Simulation summary

When the gas-phase reaction CoCl2(PMe3) → CoCl2 + PMe3 is calculated with PBE0-D3(BJ) (remark: a ground state's spin is unsure), the interatomic distance from cobalt to the phosphorus atom of the leaving ligand in the reactant is 2.354 Å, the total Wiberg-Mayer bond index to the leaving ligand is 0.45, the k_rel (relaxed force constant) of the bond undergoing dissociation is 102 N/m, the net charge on the dissociating ligand in the undissociated reactant from Bader analysis is 0.27 e and the non-ZPE-corrected dissociation energy to fragments in their unrelaxed geometries is 173 kJ mol⁻¹. We ran PBE0-D3(BJ) on the gas-phase reaction Co(CO)2(NO)(PH3) → Co(CO)2(NO) + PH3 and found that its interatomic distance from cobalt to the phosphorus atom of the leaving ligand in the reactant is 2.191 Å, its total Wiberg-Mayer bond index to the leaving ligand is 0.37, its k_rel (relaxed force constant) of the bond undergoing dissociation is 129 N/m, its net charge on the dissociating ligand in the undissociated reactant from Bader analysis is 0.16 e and its non-ZPE-corrected dissociation energy to fragments in their unrelaxed geometries is 146 kJ mol⁻¹.